Simulation summary

Formula & System & Method & Remark & Result \\
\hline
amorphous Si$_3$N$_4$ with 4.3×10¹⁴ cm⁻² NH$_2$ and 4.3×10¹⁴ cm⁻² NH & reaction N-H* + HfCl4 → N-HfCl3* + HCl at a full inhibitor layer of octylphosphonic acid (bound by OctPO3H2 + NH2* → PC8H18O3* + NH3; 4.3 per nm²), less one molecule per cell,, surface cell area 1.16 nm² & r²SCAN+rVV10 & one patch of a glass that a learned potential made; the reference layer relaxed to a lower form; the slab has a lower form & d(Hf–N) of the reacting pair at the TS 2.20 Å; smaller reactive N-H separation at the transition state 1.41 Å; longer active N-H distance in the transition state 5.59 Å; d(Hf–Cl) of the reacting pair at the TS 3.76 Å; d(H–Cl) of the reacting pair at the TS 1.48 Å \\
bare CoSi2(111), ending in a Si-Co-Si trilayer & reaction Hf(NMe2)4 → Hf(NMe2)3* + NMe2* (Hf(NMe2)4 = tetrakis(dimethylamido)hafnium) at a full inhibitor layer of butanethiol (bound by BuSH → C4H9S* + H*; 3.6 per nm²), less one molecule per cell,, 1.10 nm² cell & r²SCAN+rVV10 & an unconfirmed saddle & d(Hf–N) of the reacting pair at the TS 3.29 Å; d(Hf–Si) of the reacting pair at the TS 4.26 Å; d(N–Si) of the reacting pair at the TS 1.80 Å \\
clean W(110) & reaction [C6H6N]* + HfCpCl3 → Cl* + [C6H6N]Hf(C5H5)Cl2* (HfCpCl3 = trichloro(cyclopentadienyl)hafnium) at a full inhibitor layer of aniline (bound by aniline → C6H6N* + ½ H2; 2.7 per nm²), surface cell area 1.48 nm² & r²SCAN+rVV10 & an unconfirmed saddle & d(Hf–N) of the reacting pair at the TS 3.03 Å; d(Hf–Cl) of the reacting pair at the TS 2.88 Å; d(Cl–W) of the reacting pair at the TS 3.48 Å; d(N–W) of the reacting pair at the TS 2.74 Å \\
clean NiSi(010) (Pnma setting, b the shortest axis) & reaction Hf(NMe2)4 → Hf(NMe2)3* + NMe2* (Hf(NMe2)4 = tetrakis(dimethylamido)hafnium) at a full inhibitor layer of aniline (bound by aniline → C6H6N* + H*; 2.7 per nm²), less one molecule per cell,, surface cell area 1.13 nm² & r²SCAN+rVV10 & an unconfirmed saddle; the slab has a lower form & d(Hf–N) of the reacting pair at the TS 2.21 Å; d(Hf–Si) of the reacting pair at the TS 3.36 Å; d(N–Si) of the reacting pair at the TS 2.51 Å \\